Relaxed structures from a DFT study of the reaction MoBr4* → MoBr3* + Br* on Si-terminated tetragonal MoSi2(112) precovered with 8.1 Cl per nm²

They can include metastable forms and reference structures, such as a clean host or a free molecule. Learned potentials proposed many of the starting structures, and made any amorphous part.

A slab (Cl10Mo24Si60), relaxed in rev-vdW-DF2 with the first 48 atoms held:
94
Lattice="12.8556 0 0 -3.222 9.6417 0 0 0 27.5" pbc="T T F"
Si 3.178 3.18 6
Si 9.606 3.18 6
Si -0.039 6.394 6
Si 6.389 6.394 6
Si 3.172 9.608 6
Si 9.6 9.608 6
Si 5.609 2.397 6.673
Si 12.036 2.397 6.673
Si 2.392 5.611 6.673
Si 8.82 5.611 6.673
Si -0.825 8.825 6.673
Si 5.603 8.825 6.673
Mo 1.581 1.583 7.321
Mo 8.009 1.583 7.321
Mo 4.793 4.797 7.321
Mo 11.22 4.797 7.321
Mo 1.576 8.011 7.321
Mo 8.004 8.011 7.321
Si 3.982 0.769 7.968
Si 10.41 0.769 7.968
Si 0.765 3.983 7.968
Si 7.193 3.983 7.968
Si 3.977 7.197 7.968
Si 10.404 7.197 7.968
Si 3.196 3.199 8.641
Si 9.624 3.199 8.641
Si -0.02 6.413 8.641
Si 6.407 6.413 8.641
Si 3.191 9.627 8.641
Si 9.619 9.627 8.641
Mo 5.597 2.385 9.289
Mo 12.024 2.385 9.289
Mo 2.38 5.599 9.289
Mo 8.808 5.599 9.289
Mo -0.836 8.813 9.289
Mo 5.591 8.813 9.289
Si 1.57 1.571 9.937
Si 7.997 1.571 9.937
Si 4.781 4.785 9.937
Si 11.209 4.785 9.937
Si 1.564 7.999 9.937
Si 7.992 7.999 9.937
Si 4 0.787 10.609
Si 10.428 0.787 10.609
Si 0.784 4.001 10.609
Si 7.212 4.001 10.609
Si 3.995 7.215 10.609
Si 10.423 7.215 10.609
Mo -0.016 6.394 11.243
Mo 9.592 9.611 11.245
Mo 3.186 3.192 11.278
Mo 9.608 3.209 11.271
Mo 6.399 6.396 11.267
Mo 3.196 9.613 11.258
Si 5.604 2.401 11.865
Si 8.757 5.707 11.851
Si 5.618 8.807 11.869
Si 12.013 2.348 12.032
Si 2.407 5.579 12.009
Si -0.841 8.81 11.979
Si -1.452 4.755 12.5
Si 8.012 1.612 12.589
Si 1.632 8.006 12.568
Si 1.629 1.608 12.681
Si 4.801 4.792 12.672
Si 8.033 8.034 12.843
Mo 4.037 0.737 13.13
Mo 10.349 0.791 13.176
Mo 7.188 3.937 13.198
Mo 0.824 4.031 13.233
Mo 10.432 7.206 13.181
Mo 4.029 7.252 13.162
Si -3.08 9.585 13.739
Si 3.356 3.038 13.826
Si 0.031 6.376 13.775
Si 6.332 6.599 13.793
Si 3.197 9.592 13.81
Si 9.548 4.899 13.923
Si 5.766 2.209 14.489
Si 9.223 2.683 14.456
Si 5.567 8.985 14.513
Si 0.157 8.557 14.837
Si 2.303 4.672 15.122
Si 11.667 1.248 15.155
Cl -0.34 3.225 15.408
Cl 6.89 5.314 15.429
Cl 3.412 6.454 15.459
Cl -1.835 7.854 15.767
Cl 5.566 2.304 16.562
Cl 8.964 2.643 16.552
Cl 5.47 8.718 16.587
Cl 1.184 8.529 16.672
Cl 11.799 0.576 17.091
Cl 2.232 4.07 17.102
